At the PBE0-D3(BJ) level, the gas-phase reaction InF2Cl → InFCl + F (remark: not checked against measurements) shows a BDE_298 of 416.0 kJ mol⁻¹ and an entropy of reaction, ΔS_rxn (T = 298 K, P = 1 bar) of 139 J/(mol K).

At the r2SCAN-D4//PBE0-D3(BJ) level, the gas-phase reaction ZrCl3(Me-amd) → ZrCl2(Me-amd) + Cl (Me-amd: N,N'-dimethylacetamidinato) (remark: not checked against measurements) shows a BDE_298 of 464.5 kJ mol⁻¹.

At the CCSD(T)//PBE0-D3(BJ) level, the gas-phase reaction CdMe2 → CdMe + Me (remark: the same calculation in ωB97M-V missed its lab check) shows a BDE_298 of 263.6 kJ mol⁻¹.

At the r2SCAN-D4//PBE0-D3(BJ) level, the gas-phase reaction Cu(hfac)(NMe3) → Cu(hfac) + NMe3 (hfac: hexafluoroacetylacetonato) (remark: this method missed its lab check) shows a BDE_298 of 159.2 kJ mol⁻¹.

According to ωB97M(2)//PBE0-D3(BJ), the gas-phase reaction CF → C + F has a BDE_298 of 545.3 kJ mol⁻¹.

At the ωB97M-V//PBE0-D3(BJ) level, the gas-phase reaction AlMe3(AsH3) → AlMe3 + AsH3 (remark: this method missed its lab check) shows a BDE_298 of 29.3 kJ mol⁻¹, a ΔG_r at 298 K and 1 bar of -12 kJ mol⁻¹, a ΔG_r at 500 K and 1 bar of -41 kJ mol⁻¹ and a ΔG_r at 700 K and 1 bar of -69 kJ mol⁻¹.

At the PBE0-D3(BJ) level, the gas-phase reaction AgI → Ag + I shows a BDE_298 of 230.3 kJ mol⁻¹ and an entropy of reaction, ΔS_rxn (T = 298 K, P = 1 bar) of 89 J/(mol K).

At the PBE0-D3(BJ) level, the gas-phase reaction AsH2Br → AsH2 + Br shows a BDE_298 of 258.3 kJ mol⁻¹ and an entropy of reaction, ΔS_rxn (T = 298 K, P = 1 bar) of 120 J/(mol K).

According to r2SCAN-D4//PBE0-D3(BJ), the gas-phase reaction Mo(NEt2)5 → Mo(NEt2)4 + NEt2 (remark: not checked against measurements) has a BDE_298 of 106.0 kJ mol⁻¹.

At the ωB97M-V//PBE0-D3(BJ) level, the gas-phase reaction LaCp3(CO) → LaCp3 + CO (remark: not checked against measurements) shows a BDE_298 of 36.7 kJ mol⁻¹, a ΔG_r at 298 K and 1 bar of -4 kJ mol⁻¹, a ΔG_r at 500 K and 1 bar of -32 kJ mol⁻¹ and a ΔG_r at 700 K and 1 bar of -60 kJ mol⁻¹.

According to ωB97M(2)//PBE0-D3(BJ), the gas-phase reaction Al(SiMe3)Cl2 → AlCl2 + SiMe3 (remark: not checked against measurements) has a BDE_298 of 300.2 kJ mol⁻¹.

At the PBE0-D3(BJ) level, the gas-phase reaction GeCl4(CO) → GeCl4 + CO (remark: not checked against measurements; a ligand is only loosely held) shows a BDE_298 of 3.0 kJ mol⁻¹ and an entropy of reaction, ΔS_rxn (T = 298 K, P = 1 bar) of 81 J/(mol K).